First-principles data

[GGA-PBE] B27 TiSi, Ta_Ti, 6.25% Ta: electronic density of states near the Fermi level (within about 0.4 eV) = 0.416 states/eV per atom